First-principles data

Compound  System  Method  Calculated direct gap Eg,dir [eV]  measured
rutile titania  (001) biaxial strain, ε = -0.75%  r2SCAN  2.212  unstrained TiO2 (rutile, P42/mnm): smallest direct gap 3.2 eV